DFT results

Cs3AcPu2S6 (cesium actinium plutonium sulfide) (space group C2/m) by r²SCAN+rVV10 -> EFG V_zz (Ac) 21.4 ×10²¹ V/m², (V_xx − V_yy)/V_zz at the Ac site 0.04
C18H17FO2S (space group P-1) by r²SCAN+rVV10 -> electron effective mass m_n* (density of states) 6.4 m₀, conduction band effective density of states N_c at 300 K 4.1e+20 cm⁻³, E_CB2 − E_CB1 0.06 eV, effective mass of holes 8.9 m₀, hole DOS mass m_dh 8.9 m₀, effective density of states at the valence band edge at 300 K 6.7e+20 cm⁻³
RbTl2TiI6 (rubidium thallium titanium iodide) (space group P1) by r²SCAN+U+rVV10 -> magnetic moment per atom 0.10 μB/atom
Ni15Al4Ge (nickel aluminum germanide) (space group P4/mmm) by DFT (r2SCAN) -> magnetic moment per atom 0.20 μB/atom
CaAl2Ge2 (calcium aluminum germanide) (space group P6_3/mmc) by DFT (r2SCAN) -> computed band gap 0.00 eV
Tb4HfAl15 (space group R-3m) by DFT (r2SCAN) -> Fermi-level DOS projected onto Tb 5d orbitals (per eV per Tb atom) 0.35, Fermi-level DOS projected onto Hf 5d orbitals (per eV per Hf atom) 0.44, Fermi-level DOS projected onto Al 3p orbitals (per eV per Al atom) 0.15
C22H24O16Pr2 (space group P-1) by r²SCAN+rVV10 -> elastic tensor component C24 1.3 GPa, elastic tensor component C25 -0.9 GPa, elastic tensor component C26 8.3 GPa, elastic tensor component C34 -7.6 GPa, elastic tensor component C35 -1.6 GPa, elastic tensor component C36 2.9 GPa
Rb5GeP3 (space group Pnma) by r²SCAN+rVV10 -> formation energy from the elements -0.48 eV/atom
Y2ScCu intermetallic (space group Pnma) by DFT (r2SCAN) -> EFG V_zz (Y) -5.56 ×10²¹ V/m², (V_xx − V_yy)/V_zz at the Y site 0.30, EFG V_zz (Sc) -1.91 ×10²¹ V/m², (V_xx − V_yy)/V_zz at the Sc site 0.70, size of the Sc NMR quadrupolar coupling C_Q 10.2 MHz, frequency of the uppermost Sc NQR line 2.06 MHz
FeB-type YPt by DFT (r2SCAN) -> average volume per atom 22.1 Å3/atom
ErCu2Ge2 (erbium copper germanide) (space group I4/mmm) by DFT (r2SCAN) -> intraband plasma frequency 4.72 eV, Fermi velocity v_F (rms) 8.35 ×10⁵ m/s, resistivity–mean free path product (ρλ) 19.2 ×10⁻¹⁶ Ω m², lowest plasma frequency ω_p 4.25 eV, maximum plasma frequency 4.94 eV, ρ × λ (best axis) 18.9 ×10⁻¹⁶ Ω m²
Hf2RuAl3 intermetallic (space group R-3m) by DFT (r2SCAN) -> average net Bader charge per Hf atom 1.20 e, average net Bader charge per Ru atom -3.95 e, average net Bader charge per Al atom 0.51 e
CaRhIn2 (space group Cmcm) by DFT (r2SCAN) -> elastic tensor component C44 34.6 GPa, elastic tensor component C55 58.2 GPa, elastic tensor component C66 26.8 GPa
Y2RhCu intermetallic (space group Fm-3m) by DFT (r2SCAN) -> intraband plasma frequency 5.49 eV, Fermi velocity v_F (rms) 6.18 ×10⁵ m/s, resistivity–mean free path product (ρλ) 10.5 ×10⁻¹⁶ Ω m²
CeNi2Ge2 (cerium nickel germanide) (space group I4/mmm) by DFT (r2SCAN) -> spectral reflectance R(λ) at 450 nm 37 %, spectral reflectance R(λ) at 550 nm 37 %, spectral reflectance R(λ) at 633 nm 51 %, spectral reflectance R(λ) at 650 nm 52 %
cesium magnesium bromide (space group P6_3/mmc) by r²SCAN+rVV10 -> electron mass m* in the basal (ab) plane 0.32 m₀, electron effective mass along the c axis 0.31 m₀
Y3Rh4Ge13 (space group Pm-3n) by DFT (r2SCAN) -> EFG V_zz (Y) 6.01 ×10²¹ V/m², (V_xx − V_yy)/V_zz at the Y site 0.00, EFG V_zz (Rh) 2.44 ×10²¹ V/m², (V_xx − V_yy)/V_zz at the Rh site 0.00
Sc8IrAu2 (space group C2/m) by DFT (r2SCAN) -> bulk modulus B 89 GPa
TaNb5Pt2 intermetallic (space group P-4m2) by DFT (r2SCAN) -> EFG V_zz (Ta) 9.54 ×10²¹ V/m², (V_xx − V_yy)/V_zz at the Ta site 0.00, size of the Ta NMR quadrupolar coupling C_Q 731 MHz, frequency of the uppermost Ta NQR line 157 MHz
Tl2ReBr6 (thallium rhenium bromide) (space group P-1) by r²SCAN+rVV10 shifted to the HSE06 gap -> static index of refraction (electronic only) 2.25, electronic dielectric constant 5.08, index of refraction n for 589 nm light 2.41, Δn (long-wavelength limit) 0.061, Δn(589 nm) 0.077, direct optical absorption onset E_onset at 1 μm⁻¹ 2.69 eV
Mo15S19 (molybdenum sulfide) (space group P6_3/m) by DFT (r2SCAN) -> magnetic moment per atom 0.03 μB/atom
WCo2B4 (tungsten cobalt boride) (space group Immm) by DFT (r2SCAN) -> average volume per atom 8.1 Å3/atom
Ba3RhAu (space group P21/m) by DFT (r2SCAN) -> bulk modulus B 18 GPa
CsLi2ICl2 (space group P21/m) by hybrid DFT (HSE06) -> computed lowest direct bandgap 5.98 eV, computed band gap including spin-orbit coupling 5.76 eV, computed minimum vertical band gap in the presence of SOC 5.76 eV
MnSbO4 (space group Pnc2) by r²SCAN+U -> electron effective mass m* 3.40 m₀
ScHfFe2 (space group P4/mmm) by DFT (r2SCAN) -> average volume per atom 16.3 Å3/atom
Ba3Ag2Zn2Sb4 (space group P-3m1), 121Sb Mössbauer spectrum by r²SCAN+rVV10 -> ⟨δ⟩ relative to InSb 1.16 mm/s
Ag2MnHCl6 (space group Pnnm) by r²SCAN+U -> magnetic moment per atom 0.40 μB/atom
HfFe4Zn8 intermetallic (space group I4/mmm) by DFT (r2SCAN) -> ρλ figure of merit along the worst transport axis 17.1 ×10⁻¹⁶ Ω m²
ScTiRh4Al2 intermetallic (space group P4/mmm) by DFT (r2SCAN) -> intraband plasma frequency 3.63 eV, Fermi velocity v_F (rms) 3.93 ×10⁵ m/s, resistivity–mean free path product (ρλ) 15.6 ×10⁻¹⁶ Ω m², lowest plasma frequency ω_p 3.58 eV, maximum plasma frequency 3.66 eV, ρ × λ (best axis) 14.8 ×10⁻¹⁶ Ω m²
Sr3In2Si2 (space group Immm) by DFT (r2SCAN) -> imaginary part of the interband dielectric function at 3 eV 14, imaginary part of the interband dielectric function at 5 eV 5.6
Hf4Pd15Au intermetallic (space group P4/mmm) by DFT (r2SCAN) -> formation energy from the elements -0.75 eV/atom